{"formula": "galaxite (MnAl2O4)", "case": "(001) in-plane biaxial strain of -0.8%", "xc": "PBEsol", "max. atomic spin moment m_s [μ_B]": 3.807, "energy difference ΔE with respect to the unstrained lattice [meV atom⁻¹]": 1.052, "average in-plane stress (tensile positive) [GPa]": -2.089, "measured": "unstrained MnAl2O4 (cubic, Fd-3m): ordered moment 3.91 μB (for Mn, 4.2 K)"}
{"formula": "CeHf3Si4", "sg": "Pm", "case": "uniaxial strain ∥ [100]: -1%", "xc": "PBEsol", "volume per atom [Å³ per atom]": 18.0}
{"formula": "6H-SiC", "case": "P63mc (form 2) before relaxation", "xc": "PBEsol", "remark": "doubtful: it includes the strain energy of another functional's geometry", "heat of formation [eV/atom]": -0.27, "measured": "formation enthalpy -65.2 kJ/mol, or -0.338 eV/atom (6H, 298 K)"}
{"formula": "CaLi9Co2", "sg": "P6/mmm", "xc": "LDA", "magnetic moment [μB per atom]": 0.18}
{"formula": "Hf2ZrC3", "sg": "Fmmm", "xc": "LAK", "average DOS within approximately ±0.4 eV of the Fermi level [states/eV per atom]": 0.109}
{"formula": "NaSbSTe", "sg": "Pmm2", "xc": "LDA", "remark": "doubtful: it includes the strain energy of another functional's geometry", "heat of formation [eV/atom]": -0.46}
{"formula": "Mn3Fe3GaBi", "sg": "P-6m2", "xc": "PET-OMat-S (machine-learned potential)", "single-crystal elastic constant C44 [GPa]": 45.69, "polycrystalline Poisson's ratio ν (Hill average)": 0.236, "polycrystalline longitudinal sound velocity [km s⁻¹]": 3.576, "transverse sound velocity v_t of the polycrystalline aggregate [km s⁻¹]": 2.103, "elastic Debye temperature θ_D [K]": 290.1}
{"formula": "In2Te3", "case": "sheet", "xc": "HSE06", "theoretical minimum direct energy gap [eV]": 1.445}
{"formula": "ordered GaP0.8As0.2", "sg": "R3m", "xc": "LDA", "harmonic average of the effective mass of holes over crystal directions [mₑ]": 0.197}
{"formula": "MnCo2", "sg": "P-3m1", "case": "at 2.5 GPa", "xc": "LDA", "remark": "without LO-TO splitting", "ω_max(Γ) [cm⁻¹]": 329}
{"formula": "InAlAsBi", "sg": "P3m1", "case": "lattice parameters set to InAlAsSb values", "xc": "PBE", "average nearest-neighbour interatomic distance [angstrom]": 2.635, "average of the 4 shortest interatomic distances from the Bi site [angstrom]": 2.793}
{"formula": "ordered Ga0.6Al0.4N", "sg": "I-4m2", "case": "uniaxial strain ∥ [100]: +1%", "xc": "PET-MAD-S 1.6 (machine-learned potential)", "energy difference ΔE with respect to the unstrained lattice [meV atom⁻¹]": 0.964, "σ (uniaxial, tension positive) [GPa]": 2.901}